Computed values

[LAK on r²SCAN geometries] InGaZnO4 (amorphous), O atom (neighbours Ga at 1.83 Å (which has 4 O), Zn at 1.91 Å (3 O), In at 2.03 Å (3 O); 2.98 Å from the defect) at an O vacancy holding one H (charge 0; as H on metal; the missing O was bonded to 3 In and 1 Zn; nearest metals In at 2.1 Å, Zn at 2.3 Å, In at 2.5 Å, In at 2.8 Å and Ga at 3.0 Å) (remark: not checked against measurements; a learned potential made the glass; this form is never the stable one in HSE06): isotropic ¹⁷O hyperfine coupling = -37.8 MHz, principal ¹⁷O hyperfine value (smallest in size) = -25.9 MHz, principal ¹⁷O hyperfine value (middle in size) = -26.4 MHz, principal ¹⁷O hyperfine value (largest in size) = -61.0 MHz
[r²SCAN ΔSCF] α-quartz silicon dioxide in P3221, S_O-F_i associate, charge -1, atom: Si with 3 O at 1.63 to 1.65 Å, 1 F at 1.68 Å and 1 S at 2.30 Å, 1.7 Å from the defect (remark: such values missed their lab check; the frozen core may make Si's shifts 10 to 20% too large): core-level Si 2p binding-energy shift (relative to the perfect crystal) = -1.43 eV, initial-state part of the Si 2p shift (relative to the perfect crystal) = -1.04 eV, final-state (screening) part of the Si 2p shift (relative to the perfect crystal) = -0.39 eV